First-principles data

According to r2SCAN+rVV10, the band of the Hf-O stretch of OH bonded to Hf (mixed with the motion of the slab's own bonds; the highest in wavenumber of 3 such; one mode per cell) at the reacting site before the step Hf-O-H* + GaMe3 → Hf-O-GaMe2* + CH4 (earlier: HfCl4 binds at O-H and loses Cl as HCl, then H2O replaces the grafted group's Cl with OH, releasing HCl (three times)) on α-cristobalite SiO2(101) with 4.9 single silanols per nm² (1.6 nm² cell) (remark: such values missed their lab check in r2SCAN+rVV10; less sure, as it couples to atoms that were held) has a harmonic wavenumber of 702 cm^-1 and a harmonic frequency with H replaced by D of 677 cm^-1.